Computed values

orthorhombic HfO$_{2}$ [Pca2$_{1}$], pair made of a scandium dopant on a hafnium site and a vacancy on the oxygen sublattice, in its lowest form at each charge | DD-r2SCAN (remark: not checked against measurements) | Ω$_{rel}$ at q = 0 -0.6 Å3